According to r²SCAN, Ga3Co2V (space group No. 123) (remark: The state that began with all its spins parallel has moments of quite other sizes and reversed spins on V, and lies 45 meV per spin above this order in r2SCAN, which is far less than spins in those directions do in the model. So its spins don't follow the model, and none of these values can be relied on) has a speed of the fastest magnons of 190 km s⁻¹.